Computed values

W-Ni compound WNi2, (110) thin film, about 11 Å thick ({111} on the underlying cubic axes), with Pd for the outermost Ni | DFT (PBEsol) | D(E) averaged from about 0.2 eV below to about 0.2 eV above EF: 0.706 states/eV per atom
BaPtAuBi2, (100) film, about 10 Å thick (on the ordered crystal's own axes), with Sb for the outermost Bi | HSE06 hybrid DFT | D(E) averaged from about 0.2 eV below to about 0.2 eV above EF: 0.319 states/eV per atom
Sr-Au compound SrAu3 in R-3m, (11-20) slab, 4.7 Å film | HSE06 hybrid DFT | D(E) averaged from about 0.2 eV below to about 0.2 eV above EF: 0.250 states/eV per atom
Hf-Ta-Nb compound HfTa2Nb2 in R-3m | r2SCAN meta-GGA | D(E) averaged from about 0.2 eV below to about 0.2 eV above EF: 1.304 states/eV per atom
Au-In-Al compound Au3InAl in P21/m, (100) slab, 10.8 Å film | r2SCAN-L (remark: doubtful: the cells may differ in a second way, such as a distortion that only some of them made, so their differences needn't come from the stated change) | D(E) averaged from about 0.2 eV below to about 0.2 eV above EF: 0.282 states/eV per atom
TaMoS2Te2 in Pm, two-dimensional crystal, 1 layer | OFR2 | D(E) averaged from about 0.2 eV below to about 0.2 eV above EF: 0.644 states/eV per atom
hafnium vanadium arsenide (Hf6VAs2) in P-62m, (10-10) slab, 19.1 Å film | TASK | D(E) averaged from about 0.2 eV below to about 0.2 eV above EF: 0.644 states/eV per atom
TaW3N4 in P-6m2 | r2SCAN meta-GGA | D(E) averaged from about 0.2 eV below to about 0.2 eV above EF: 0.415 states/eV per atom
Sr-Pt-In compound SrPtIn in P-62m | r2SCAN meta-GGA | D(E) averaged from about 0.2 eV below to about 0.2 eV above EF: 0.515 states/eV per atom
Ti-Mo-Mn compound Ti2MoMn3, (110) thin film, about 8 Å thick, with Re for the outermost Mn | HISS | D(E) averaged from about 0.2 eV below to about 0.2 eV above EF: 0.495 states/eV per atom
Sc-Rh-Au-Cu compound Sc4Rh2AuCu in R-3m, (10-10) slab, 6.6 Å film | DFT (PBEsol) | D(E) averaged from about 0.2 eV below to about 0.2 eV above EF: 0.746 states/eV per atom
W-Pt-Ni compound WPtNi2 in I-4m2, (100) slab, 5.5 Å film | vdW-DF3-opt1 | D(E) averaged from about 0.2 eV below to about 0.2 eV above EF: 1.037 states/eV per atom
thulium (Tm), (001) thin film, about 8 Å thick, with Zr for the outermost Tm | DFT (PBEsol) (remark: doubtful) | D(E) averaged from about 0.2 eV below to about 0.2 eV above EF: 4.111 states/eV per atom | electron spin polarization in an energy window around EF: -28.18 %
Ni2Zr2Ge3 in Cmcm, (010) surface, 8.5 Å film | r2SCAN meta-GGA | D(E) averaged from about 0.2 eV below to about 0.2 eV above EF: 0.648 states/eV per atom
Ta-Rh-Pt compound Ta6RhPt5 in Immm, (001) slab, 11.8 Å film | HSE06 hybrid DFT | D(E) averaged from about 0.2 eV below to about 0.2 eV above EF: 0.649 states/eV per atom
LaVNiP2 in I-4m2, (100) surface, 3.8 Å film | DFT (PBEsol) | D(E) averaged from about 0.2 eV below to about 0.2 eV above EF: 0.274 states/eV per atom | electron spin polarization in an energy window around EF: 78.03 % | maximum local spin moment: 1.627 μB